First-principles data

1. 4H-SiC (P63mc), Cr on Si's site, 4H polytype, charge -1, spin 3/2, on the quasi-cubic site of Si, about Cs symmetry, nucleus: Si with 4 C at 1.85 to 1.89 Å, 3.08 Å from the atom with the most spin, mean of 4 alike: PBEsol on HSE06 geometries net spin on the atom (in its Voronoi cell) 0.027 electrons